Simulation summary

## gaseous Cr(C6H6)⁻, sextet, in loosely held pieces, anion of: (benzene)chromium
r²SCAN-D4//ωB97X-D3(BJ) results
remark: the quartet is spin-contaminated, so the true gap may differ much
Eel(quartet) − Eel(sextet): 0.48 eV